{"compound": "ordered Cd₀.₂Zn₀.₈S₀.₂Se₀.₈", "space_group": "Imm2", "method": "GGA-PBEsol", "remark": "without LO-TO splitting", "maximum zone-center phonon frequency (no LO-TO splitting) [cm^-1]": 292}
{"compound": "FrGaO₂", "space_group": "I4̄2d", "system": "-3.6% biaxial strain parallel to (001)", "method": "r²SCAN", "remark": "without LO-TO splitting", "maximum zone-center phonon frequency (no LO-TO splitting) [cm^-1]": 849}
{"compound": "ordered AlP₀.₂₅As₀.₂₅Sb₀.₅", "space_group": "Amm2", "method": "r²SCAN", "remark": "without LO-TO splitting", "maximum zone-center phonon frequency (no LO-TO splitting) [cm^-1]": 374}
{"compound": "BaAgBSe3", "space_group": "C2/m", "system": "at 6 GPa", "method": "MACE-MPA-0 (machine-learned potential)", "remark": "without LO-TO splitting", "maximum zone-center phonon frequency (no LO-TO splitting) [cm^-1]": 711}
{"compound": "stannite-type copper manganese tin sulfide", "system": "+1.5% biaxial strain parallel to (110)", "method": "r²SCAN", "remark": "without LO-TO splitting", "maximum zone-center phonon frequency (no LO-TO splitting) [cm^-1]": 334}
{"compound": "CaY2InN", "space_group": "P4/mmm", "method": "LDA", "remark": "without LO-TO splitting", "maximum zone-center phonon frequency (no LO-TO splitting) [cm^-1]": 412}
{"compound": "molybdenum mononitride (MoN)", "space_group": "P6₃/mmc", "system": "-1.2% biaxial strain parallel to (101̄0)", "method": "r²SCAN", "remark": "without LO-TO splitting", "maximum zone-center phonon frequency (no LO-TO splitting) [cm^-1]": 626}
{"compound": "SrAlAuS₃", "space_group": "Cmcm", "method": "GGA-PBEsol", "remark": "without LO-TO splitting", "maximum zone-center phonon frequency (no LO-TO splitting) [cm^-1]": 393}
{"compound": "Sr₃CuAg₂As₃", "space_group": "R32", "system": "-3% biaxial strain parallel to (101̄0)", "method": "GGA-PBEsol", "remark": "without LO-TO splitting", "maximum zone-center phonon frequency (no LO-TO splitting) [cm^-1]": 241}
{"compound": "Cu₂MgSiTe₄", "space_group": "I4̄2m", "method": "PET-OMat-S (machine-learned potential)", "remark": "without LO-TO splitting", "maximum zone-center phonon frequency (no LO-TO splitting) [cm^-1]": 347}
{"compound": "MgLaCu₂", "space_group": "Fm3̄m", "method": "HSE12s", "remark": "without LO-TO splitting", "maximum zone-center phonon frequency (no LO-TO splitting) [cm^-1]": 192}
{"compound": "ordered CaMg₀.₅Zn₁.₅", "space_group": "R3̄m", "method": "GGA-PBEsol", "remark": "without LO-TO splitting", "maximum zone-center phonon frequency (no LO-TO splitting) [cm^-1]": 267}
{"compound": "ScInW2N6", "space_group": "Pm", "system": "-3% biaxial strain in the (100) plane, other dimensions held", "method": "SevenNet-0 (machine-learned potential)", "remark": "without LO-TO splitting", "maximum zone-center phonon frequency (no LO-TO splitting) [cm^-1]": 868}
{"compound": "ordered FrNaTe₀.₇₅Se₀.₂₅", "space_group": "I4mm", "method": "r²SCAN", "remark": "without LO-TO splitting", "maximum zone-center phonon frequency (no LO-TO splitting) [cm^-1]": 185}
{"compound": "ordered In₀.₅Al₀.₅P₀.₇₅As₀.₂₅", "space_group": "R3m", "method": "PET-OMat-S (machine-learned potential)", "remark": "without LO-TO splitting", "maximum zone-center phonon frequency (no LO-TO splitting) [cm^-1]": 424}
{"compound": "In4GaBAs6", "space_group": "C222", "method": "PET-OMat-S (machine-learned potential)", "remark": "without LO-TO splitting", "maximum zone-center phonon frequency (no LO-TO splitting) [cm^-1]": 471}